Relaxed structures from a DFT study of ScCl3 adsorbed on Sc/Si-terminated ScSi(010) (axes c < a < b)

They can include metastable forms and reference structures, such as a clean host or a free molecule. Learned potentials proposed many of the starting structures, and made any amorphous part.

A slab (Cl3Sc33Si32), relaxed in rev-vdW-DF2 with the first 32 atoms held:
68
Lattice="10.8048 0 0 -0.896 10.7675 0 0 0 22.5" pbc="T T F"
Sc 0.619 0.673 6
Sc 6.022 0.673 6
Sc 3.096 3.365 6
Sc 8.499 3.365 6
Sc 0.171 6.057 6
Sc 5.574 6.057 6
Sc 2.648 8.749 6
Sc 8.051 8.749 6
Si 3.321 0.673 6.562
Si 8.723 0.673 6.562
Si 0.395 3.365 6.562
Si 5.798 3.365 6.562
Si 2.873 6.057 6.562
Si 8.275 6.057 6.562
Si -0.053 8.749 6.562
Si 5.35 8.749 6.562
Si 4.559 2.019 8.182
Si 9.961 2.019 8.182
Si 1.634 4.711 8.182
Si 7.036 4.711 8.182
Si 4.111 7.403 8.182
Si 9.514 7.403 8.182
Si 1.186 10.095 8.182
Si 6.588 10.095 8.182
Sc 1.858 2.019 8.744
Sc 7.26 2.019 8.744
Sc 4.335 4.711 8.744
Sc 9.738 4.711 8.744
Sc 1.41 7.403 8.744
Sc 6.812 7.403 8.744
Sc 3.887 10.095 8.744
Sc 9.289 10.095 8.744
Sc 4.571 2.015 10.949
Sc 9.97 2.036 10.929
Sc 1.631 4.709 10.933
Sc 7.036 4.709 10.938
Sc 4.097 7.396 10.935
Sc 9.504 7.409 10.932
Sc 1.181 10.084 10.923
Sc 6.583 10.096 10.947
Si 1.864 2.016 11.481
Si 7.269 2.018 11.51
Si 4.338 4.709 11.507
Si 9.729 4.715 11.493
Si 1.402 7.401 11.485
Si 6.799 7.404 11.508
Si 3.892 10.089 11.514
Si 9.286 10.098 11.496
Si 0.64 0.673 13.122
Si 3.08 3.368 13.13
Si 8.496 3.387 13.14
Si 5.566 6.053 13.145
Si 2.622 8.741 13.134
Si 8.039 8.75 13.137
Si 6.049 0.668 13.17
Si 0.163 6.06 13.152
Sc 3.33 0.675 13.567
Sc 0.391 3.365 13.576
Sc 2.856 6.058 13.582
Sc 8.273 6.062 13.583
Sc -0.06 8.749 13.575
Sc 8.76 0.691 13.65
Sc 5.783 3.354 13.708
Sc 5.315 8.742 13.716
Sc 6.34 0.64 15.756
Cl 8.734 0.791 16.18
Cl 5.389 2.848 16.225
Cl 5.073 9.031 16.261

A slab (Cl3Sc33Si32), relaxed in rev-vdW-DF2 with the first 32 atoms held:
68
Lattice="10.8048 0 0 -0.896 10.7675 0 0 0 22.5" pbc="T T F"
Sc 0.619 0.673 6
Sc 6.022 0.673 6
Sc 3.096 3.365 6
Sc 8.499 3.365 6
Sc 0.171 6.057 6
Sc 5.574 6.057 6
Sc 2.648 8.749 6
Sc 8.051 8.749 6
Si 3.321 0.673 6.562
Si 8.723 0.673 6.562
Si 0.395 3.365 6.562
Si 5.798 3.365 6.562
Si 2.873 6.057 6.562
Si 8.275 6.057 6.562
Si -0.053 8.749 6.562
Si 5.35 8.749 6.562
Si 4.559 2.019 8.182
Si 9.961 2.019 8.182
Si 1.634 4.711 8.182
Si 7.036 4.711 8.182
Si 4.111 7.403 8.182
Si 9.514 7.403 8.182
Si 1.186 10.095 8.182
Si 6.588 10.095 8.182
Sc 1.858 2.019 8.744
Sc 7.26 2.019 8.744
Sc 4.335 4.711 8.744
Sc 9.738 4.711 8.744
Sc 1.41 7.403 8.744
Sc 6.812 7.403 8.744
Sc 3.887 10.095 8.744
Sc 9.289 10.095 8.744
Sc 4.568 2.034 10.934
Sc 1.631 4.707 10.936
Sc 7.027 4.719 10.926
Sc 4.103 7.41 10.931
Sc 9.499 7.393 10.934
Sc 1.187 10.094 10.946
Sc 6.592 10.098 10.937
Sc 9.971 2.01 10.957
Si 1.871 2.016 11.504
Si 7.263 2.02 11.488
Si 4.321 4.716 11.493
Si 9.737 4.708 11.488
Si 1.402 7.399 11.506
Si 6.806 7.416 11.492
Si 3.891 10.103 11.506
Si 9.293 10.082 11.503
Si 0.672 0.625 13.126
Si 6.056 0.682 13.142
Si 3.08 3.386 13.148
Si 8.461 3.4 13.093
Si 0.165 6.021 13.142
Si 2.646 8.751 13.144
Si 8.029 8.763 13.148
Si 5.561 6.069 13.151
Sc 5.787 3.38 13.575
Sc 2.865 6.058 13.584
Sc 8.259 6.066 13.575
Sc 5.347 8.755 13.583
Sc 3.359 0.701 13.674
Sc 8.776 0.731 13.66
Sc 0.342 3.307 13.659
Sc -0.077 8.707 13.673
Sc 0.882 0.426 15.723
Cl 9.885 2.069 15.931
Cl 3.223 0.863 16.229
Cl -0.247 8.824 16.229
